Computed values

Formula  Space group  Case  Functional  Remark  Result
elementary step Al(CH₃)ClF* → Al(CH₃)F* + Cl* on D0₂₃-type ZrAl₃(110) with Al termination  -  -  harmonic transition-state theory on rev-vdW-DF2  this method missed its lab check on barriers  log10 of the forward rate constant in s⁻¹ (200 °C) 11.4; log10 of the forward rate constant in s⁻¹ (300 °C) 11.6; log10 of the forward rate constant in s⁻¹ (400 °C) 11.8; log10 of the backward rate constant in s⁻¹ (300 °C, per site at unit coverages) 11.6; log10 of the reaction probability per collision from the gas (300 °C) 0.0
gaseous In(vinyl)2  -  name: divinylindium  binary-encounter-Bethe (BEB) theory on Hartree-Fock orbitals with an ωB97M-V threshold  this method missed its lab check  peak total electron-impact ionization cross section 14.2 Å²
h-boron nitride  -  N(B) center, at the measured lattice, charge -1, spin 1/2, about Cs symmetry, nucleus: B with 3 N at 1.43 to 1.44 Å, 2.43 Å from the atom with the most spin, mean of 2 alike  HSE06  a lower, rearranged state exists; in a test radical the isotropic part was over 25% off the all-electron value  isotropic ¹¹B hyperfine coupling a 15.4 MHz; axial ¹¹B hyperfine coupling b (A∥ = a + 2b) 2.09 MHz
amorphous oxide with a metal composition of In:Ga:Zn = 5:1:6  -  O atom (bonded to 3 In and 1 Zn; 3.95 Å from the defect) at interstitial H (charge -1; as a hydroxyl; nearest metals Zn at 2.3 Å, In at 2.5 Å, Ga at 2.8 Å, In at 3.0 Å and Zn at 3.2 Å)  HSE06 on r2SCAN geometries  such values missed their lab check; a learned potential made the glass; it may ionize in a larger cell; metals trap two of the electrons, and in HSE06 such forms are almost never as stable as charge +1; includes a lasting rearrangement of the glass  quadrupole coupling C_Q of ¹⁷O -1.80 MHz
a (001) superlattice of perovskite SrTiO3 and LaScO3  -  1 and 1 cation planes in turn, stress-free, space group Pc, pseudocubic axes a ≤ b  r2SCAN+rVV10  this method missed its lab check; the cell is polar, so this may be a frozen ferroelectric's response; omits the quantum motion that keeps real SrTiO3 non-polar  soft-mode frequency along a 137 cm-1; soft-mode frequency along b 137 cm-1; soft-mode frequency along c 60 cm-1; soft-mode share of the ionic permittivity along a 0.10; soft-mode share of the ionic permittivity along b 0.10; soft-mode share of the ionic permittivity along c 0.11
clean InP(110)  -  surface In atom (bonded to 3 P, and to O of the adsorbate; 2.6 Å below the adsorbate-free surface's top heavy atom) beside reacted RuO4 (split into O3Ru (on In and P) and O (on In and P)), adsorbed at a surface density of 0.68 × 10¹⁴ per cm²  PBEsol ΔSCF on r2SCAN+rVV10 geometries  its lab check passed, but had no case like this; its calibration, in a metal, may not carry over; other products may be lower  core-level In 3d5/2 binding energy (from the vacuum level of the adsorbate-free surface, calibrated to one measured line) 449.31 eV
reaction Ru(cymene)(chd)(g) + 21/2 CH3OH(g) → Ru(s) + 21/2 CO(g) + 16 CH4(g)  -  chd: 1,3-cyclohexadiene, cymene: p-cymene  ωB97M-V with measured sublimation enthalpies  this method missed its lab check  reaction enthalpy at 298 K -4.03 eV
Co  Fm-3m  Cd on Co's site  PBEsol  the same calculation in RPBE missed its lab check  relaxation volume 7.7 Å³; slope of the formation energy with tensile biaxial strain in the (111) plane -167 meV/%; slope of the formation energy with tensile strain under uniaxial stress along [100] -31 meV/%
alpha-quartz silicon(IV) oxide  P3₂21  Naᵢ-B(Si) complex, global-minimum configuration found for each charge state  r2SCAN  not checked against measurements  transition level above valence band (+1/0) 0.27 eV; pressure coefficient of the transition level's height above the valence band (+1/0) -47 meV/GPa; pressure coefficient of the transition level's depth below the conduction band (+1/0) 140 meV/GPa
orthorhombic Hf0.5Zr0.5O2 between TiN(111) electrodes  -  Zr atom (bonded to 7 O at 2.02 to 2.41 Å; 4.0 Å from the defect's centre; 2.7 Å into the orthorhombic Hf0.5Zr0.5O2 from the electrode's outer plane that the polarization points towards) at Cl on O's site (1.6 Å into the orthorhombic Hf0.5Zr0.5O2 from the electrode's outer plane that the polarization points towards) in a stack  PBEsol ΔSCF on r2SCAN geometries  atoms' shifts narrowly missed their lab check; one small model of the interface; includes a wider rearrangement of the stack; atoms move off their sites; the stack's own moments are left out; a final state screened by an electron from the metal, up to 1 eV under the poorly screened one; the oxide's binding energies are probably too high  difference of the Zr 3d binding energy from that of gaseous ZrF4 (the solid's counted from the Fermi level, and the gas's from the vacuum level) -9.14 eV
amorphous In-Ga-O with In:Ga = 1:5  -  O atom (bonded to 3 Ga; 2.90 Å from the defect) at an O vacancy holding one H (charge +1; as H on metal; the missing O was bonded to 4 Ga; nearest metals Ga at 1.9 Å, Ga at 2.2 Å, Ga at 2.3 Å, Ga at 2.5 Å and Ga at 3.3 Å)  r2SCAN  not checked against measurements; a learned potential made the glass; without the cell's charged background, about 0.2 eV higher per unit of positive charge; with the core hole its sign may differ  initial-state O 1s binding-energy shift (relative to its element's mean in the defect-free film) 0.19 eV; initial-state O 1s binding-energy shift (relative to the same atom without the defect) 0.42 eV
amorphous Ga-Zn-O with Ga:Zn = 2:1  -  O atom (neighbours Ga at 1.85 Å (which has 4 O), Ga at 1.86 Å (4 O), Ga at 1.93 Å (3 O); 3.13 Å from the defect) at an O vacancy (charge 0; the missing O was bonded to 3 Ga; nearest metals Ga at 1.4 Å, Ga at 1.6 Å, Ga at 2.3 Å, Ga at 3.4 Å and Zn at 3.4 Å)  LAK with a full core hole on r2SCAN geometries  such values missed their lab check; a learned potential made the glass  shift of the onset of the O K-edge absorption (relative to the same atom without the defect) -0.35 eV; shift of the centroid of the O K-edge absorption (relative to the same atom without the defect) -0.08 eV
amorphous oxide with a metal composition of In:Ga:Zn = 2:1:1  -  In atom (neighbours O at 2.17, 2.19, 2.20, 2.24 and 2.26 Å; H at 1.87 Å; nearest metal Ga at 3.15 Å; 1.87 Å from the defect) at an O vacancy with one H 2.2 Å away (charge -1; as H on metal; the missing O was bonded to 1 In and 2 Ga; the metals nearest to the vacant site are Ga at 1.0 Å, Ga at 1.8 Å, In at 2.7 Å, In at 3.0 Å and Zn at 3.4 Å)  r2SCAN ΔSCF  not checked against measurements; a learned potential made the glass; metals trap two of the electrons, and in HSE06 such forms are almost never as stable as charge +1; without the cell's charged background, about 0.2 eV higher per unit of positive charge  core-level In 3d binding-energy shift (relative to its element's mean in the defect-free film) -0.11 eV
Si-O hydrolysis step in acidic wet etching of SiO₂ (modeled by the Si(OH)₂F-OSi(OH)₃ cluster) with aqueous H₃O⁺  -  microsolvated by 2 extra waters, 1 mol/L etchant, associative route  ωB97M-V/SMD//B3LYP-D4  this method missed its lab check; probably too high, as the hydronium must stay beside the bond  Gibbs energy barrier at 25 °C (largest rise from the reactants or any minimum reached first) 83.0 kJ/mol; log10 of the Eyring rate per bond in s⁻¹ (25 °C, 1 mol/L of etchant) -1.7; log10 of the second-order Eyring rate constant per bond in L mol⁻¹ s⁻¹ (25 °C, dilute limit) -1.7
clean TiN(100)  -  C atom (in C2H5; bonded to 2 H and C, and to Ti of the surface) of the adsorbed product of the step AlEt3 → AlEt2* + Et*, adsorbed at a surface density of 0.86 × 10¹⁴ per cm²  RPBE ΔSCF on r2SCAN+rVV10 geometries  not checked against measurements; the product may have lower forms  core-level C 1s binding-energy shift (relative to C bonded to 3 H and C in gaseous AlEt3, after adding the adsorbate-free surface's work function) -4.37 eV
gaseous SeH(NEt2)  -  name: (diethylamido)hydridoselenium  ωB97M-V//ωB97X-D3(BJ)  -  Se 4p share of the extra electron's orbital in the fragmented anion 94 %; root-mean-square radius of the extra electron's orbital in the fragmented anion 1.7 Å
amorphous Ga-Zn oxide (Ga:Zn = 1:5)  -  Ga atom (with a share of the trapped electrons; neighbours O at 1.91, 1.93 and 2.00 Å; nearest metal Zn at 2.60 Å; 1.48 Å from the defect) at an O vacancy (charge 0; the missing O was bonded to 1 Ga and 2 Zn; nearest metals Ga at 1.5 Å, Zn at 1.5 Å, Zn at 2.2 Å, Zn at 3.2 Å and Zn at 3.6 Å)  r2SCAN  not checked against measurements; a learned potential made the glass; with the core hole its sign may differ  initial-state Ga 1s binding-energy shift (relative to its element's mean in the defect-free film) 0.06 eV; initial-state Ga 1s binding-energy shift (relative to the same atom without the defect) 0.21 eV
reaction HI* → H* + I* on Al/Sc-terminated Al₃Sc(111) precovered with 6.0 I per nm²  -  1.16 nm² of surface per periodic cell  rev-vdW-DF2  this method missed its lab check on clean surfaces' barriers  activation barrier from the adsorbed reactant 0.17 eV; reverse activation barrier from the separately adsorbed products 1.40 eV; energy of the transition state relative to the gas-phase reactant -0.08 eV
a single Cu adatom on Zn(0001)  -  -  transition-state theory on RPBE with r2SCAN+rVV10's prefactor  the same calculation in r2SCAN+rVV10 missed its lab check on barriers; the prefactor is assumed, and may be tenfold off  rate per path of exchange with a surface atom (25 °C) 7.7e+06 s⁻¹; rate per path of exchange with a surface atom (100 °C) 9.6e+07 s⁻¹; rate per path of exchange with a surface atom (250 °C) 1.7e+09 s⁻¹; rate per path of exchange with a surface atom (400 °C) 8.5e+09 s⁻¹
Al3Ir  P63/mmc  free-standing 0.77 nm thick (0001) film, 6 atomic layers, both faces Al-terminated and cut 1.32 Å above the next Al/Ir layer, 300 K, current along [11-20]  PBEsol + non-self-consistent spin-orbit coupling on rescaled r2SCAN geometries  not checked against measurements; run without spin, though it may be magnetic  ballistic conductance per width 6.47 G₀/nm; ballistic conductance per cross-sectional area 0.648 ×10¹⁵ S/m²; ratio to the bulk's ballistic conductance per area 2.43; ratio to the bulk's conductivity (at the same constant relaxation time) 2.04
acid hydrolysis of the Si–N bond in the silicon nitride cluster model Si(NH₂)₂(OH)-NHSiH₃ by H₃O⁺ in aqueous solution  -  microsolvated by 2 extra waters, 1 mol/L etchant, associative route  ωB97M-V/SMD//B3LYP-D4  this method missed its lab check; probably overstates the barrier, as another protonated group would leave first; ωB97M-V's Si-N barriers are far below those from measured etch rates  gas-phase electronic part of the Gibbs energy barrier at 25 °C 79.6 kJ/mol; continuum solvation part of the Gibbs energy barrier at 25 °C -12.3 kJ/mol; zero-point part of the Gibbs energy barrier at 25 °C -13.6 kJ/mol; thermal enthalpy part of the Gibbs energy barrier at 25 °C -5.4 kJ/mol; entropic (-TΔS) part of the Gibbs energy barrier at 25 °C 12.2 kJ/mol
cadmium(II) telluride  F4̄3m  Na interstitial at the perfect screw dislocation, Burgers vector 1/2⟨110⟩, line along ⟨110⟩, core structure: shuffle set, in the middle of a six-membered ring, one defect per 18.5 Å of line  dielectric-dependent r2SCAN hybrid on r2SCAN geometries  the same calculation in r2SCAN missed its lab check in Si; the core shifts or is rebuilt, so it depends on the defects' spacing  binding energy to the dislocation (positive if they attract, charge +1) 0.26 eV
bare Ge(100) p(2×2) surface with tilted dimers  -  Zr atom (in C6H18N3Zr; bonded to 3 N, and to 2 Ge of the surface) of the adsorbed product of the step Zr(NMe2)4 → Zr(NMe2)3* + NMe2*, adsorbed at a surface density of 0.78 × 10¹⁴ per cm²  r2SCAN on r2SCAN+rVV10 geometries  the product may have lower forms  Bader charge of Zr (ground state) 2.11 e
reaction SiH3N(CH3)2* → N(CH3)2* + SiH3* on Si-terminated tetragonal MoSi2(112) precovered with 4.0 N(CH3)2 per nm²  -  1.24 nm² of surface per periodic cell  RPBE//rev-vdW-DF2  the surface itself rearranges; DFT didn't follow the whole path; the reactant is unbound in this method, so this means little  activation barrier from the adsorbed reactant 3.32 eV